Calculated properties

amorphous form of Ga2O3, Ga atom (neighbours O at 1.92, 1.93, 1.94, 1.96 and 2.01 Å; nearest metal Ga at 2.92 Å; 5.17 Å from the defect) at an O vacancy (charge +1; the missing O was bonded to 3 Ga; nearest metals Ga at 1.9 Å, Ga at 2.4 Å, Ga at 3.0 Å, Ga at 3.2 Å and Ga at 3.7 Å); LAK on r2SCAN geometries (remark: not checked against measurements; a learned potential made the glass; the isotropic part lacks core polarization; this form is never the stable one in HSE06); isotropic component of the ⁶⁹Ga hyperfine coupling tensor: 80.2 MHz; smallest-magnitude ⁶⁹Ga A-tensor principal value: 77.3 MHz; intermediate-magnitude ⁶⁹Ga A-tensor principal component: 77.8 MHz; largest-magnitude principal component of the gallium-69 hyperfine interaction: 85.7 MHz